DFT results

## MnCa6N5 (P6_3/mcm)
r²SCAN and PBEsol+U results
highest polar LO phonon frequency: 773 cm-1